Computed values

According to SevenNet-l3i5 (machine-learned potential), RbBrF$_2$ in #166 ((0001)-plane biaxial strain: -0.75%) (remark: doubtful: it relaxed to a cell whose proportions differ from the given one's by over 8%) has a V/N of 27.4 Å³/atom. According to DFT-r2SCAN, Cd$_2$Zr$_3$O$_8$ in #12 (under uniaxial strain of -0.8% in the [001] direction) has a V/N of 14.1 Å³/atom.